1. FePtCu [P2_1/m, #11]: r²SCAN sizes of spin moments (with spin-orbit coupling, Fe) 3.18 μB, sizes of spin moments (with spin-orbit coupling, Pt) 0.29 μB, net spin moment (with spin-orbit coupling) 3.34 μB per formula unit